{"formula": "cubic LaAlO₃", "case": "-0.8% uniaxial strain along [111]", "xc": "PET-OMat-S (machine-learned potential)", "energy relative to the unstrained structure [meV atom⁻¹]": 0.785, "σ_uniaxial (tensile > 0) [GPa]": -2.869}
{"formula": "La2TiO5", "sg": "Pnma", "case": "-2% biaxial strain in the (010) plane", "xc": "SevenNet-0 (machine-learned potential)", "energy relative to the unstrained structure [meV atom⁻¹]": 6.618, "avg. in-plane stress (+ = tension) [GPa]": -3.396}
{"formula": "Pb2SSe", "case": "sheet, +1% uniaxial strain along a shortest lattice vector", "xc": "LDA", "energy relative to the unstrained structure [meV atom⁻¹]": 0.645, "uniaxial stress (tension positive) [N/m]": 0.419}
{"formula": "monoclinic W₃MoO₁₂", "sg": "Cm", "case": "-1.2% uniaxial strain along [100]", "xc": "r²SCAN", "energy relative to the unstrained structure [meV atom⁻¹]": 1.128, "σ_uniaxial (tensile > 0) [GPa]": -2.068}
{"formula": "Ba2SrTi3O9", "sg": "Amm2", "case": "+1.2% biaxial strain in the (001) plane", "xc": "MACE-MPA-0+D3(BJ) (machine-learned potential)", "energy relative to the unstrained structure [meV atom⁻¹]": 3.830, "avg. in-plane stress (+ = tension) [GPa]": 3.920}
{"formula": "rhombohedral Al₄P₃Sb", "sg": "R3m", "case": "+1% uniaxial strain along [0001]", "xc": "PET-MAD-S 1.6+D3(BJ) (machine-learned potential)", "energy relative to the unstrained structure [meV atom⁻¹]": 0.830, "σ_uniaxial (tensile > 0) [GPa]": 1.251}
{"formula": "rhombohedral MoS₂", "case": "+0.8% uniaxial strain along [11-20]", "xc": "PET-OMAD-S+D3(BJ) (machine-learned potential)", "energy relative to the unstrained structure [meV atom⁻¹]": 0.661, "σ_uniaxial (tensile > 0) [GPa]": 1.708}
{"formula": "8H-SiC", "sg": "P6₃mc", "case": "+0.5% uniaxial strain along [1-100]", "xc": "GFN1-xTB (tight binding)", "energy relative to the unstrained structure [meV atom⁻¹]": 0.309, "σ_uniaxial (tensile > 0) [GPa]": 1.757}
{"formula": "monoclinic In₆P₅As", "sg": "Pm", "case": "+3% biaxial strain in the (001) plane", "xc": "GFN1-xTB (tight binding)", "energy relative to the unstrained structure [meV atom⁻¹]": 15.98, "avg. in-plane stress (+ = tension) [GPa]": 3.187}
{"formula": "NaScF4", "sg": "P-6", "case": "+2% biaxial strain in the (11-20) plane", "xc": "PBEsol", "energy relative to the unstrained structure [meV atom⁻¹]": 3.759, "avg. in-plane stress (+ = tension) [GPa]": 2.864}
{"formula": "BaSrHfTiO6", "sg": "Pmmm", "case": "-2% biaxial strain in the (100) plane", "xc": "r²SCAN", "energy relative to the unstrained structure [meV atom⁻¹]": 13.76, "avg. in-plane stress (+ = tension) [GPa]": -8.657}
{"formula": "tetragonal NaTaSO₂", "sg": "P4/mmm", "case": "+2% biaxial strain in the (110) plane, other dimensions held", "xc": "LDA", "energy relative to the unstrained structure [meV atom⁻¹]": 11.84, "avg. in-plane stress (+ = tension) [GPa]": 6.338}
{"formula": "brookite (TiO₂)", "case": "+1.8% shear strain between [010] and [001]", "xc": "PBE", "energy relative to the unstrained structure [meV atom⁻¹]": 0.768, "stress in shear [GPa]": 1.239}
{"formula": "Ge2Sn", "sg": "P3m1", "case": "-2.25% biaxial strain in the (0001) plane, other dimensions held", "xc": "GFN1-xTB (tight binding)", "energy relative to the unstrained structure [meV atom⁻¹]": 12.46, "avg. in-plane stress (+ = tension) [GPa]": -3.328}
{"formula": "Ga2AlN3", "sg": "Cm", "case": "-1.5% biaxial strain in the (001) plane", "xc": "MACE-MPA-0 (machine-learned potential)", "energy relative to the unstrained structure [meV atom⁻¹]": 5.278, "avg. in-plane stress (+ = tension) [GPa]": -5.061}
{"formula": "spinel Y₂CdS₄", "sg": "Fd-3m", "case": "+1.5% biaxial strain in the (001) plane", "xc": "PET-OMat-S (machine-learned potential)", "energy relative to the unstrained structure [meV atom⁻¹]": 2.587, "avg. in-plane stress (+ = tension) [GPa]": 1.076}